Calculations on tetragonal zirconium silicate [I41/amd] (under biaxial strain of -1% in the (110) plane) with HSE yield a calculated smallest direct gap of 6.804 eV, an E_strain of 2.487 meV/atom and a mean in-plane normal stress in the tension-positive convention of -3.466 GPa. With GGA-PBEsol, we obtain for rhombohedral Sc2NaAsO6 [R3] a m_e* of 0.83 m₀.